First-principles data

r²SCAN+D4 predicts that Mo7SiS16 (Cm) has a net spin moment of 0.0 Bohr magnetons per atom.

r²SCAN+rVV10 gives BaMgF4 (Cmcm) a net spin moment of 0.0 Bohr magnetons per atom.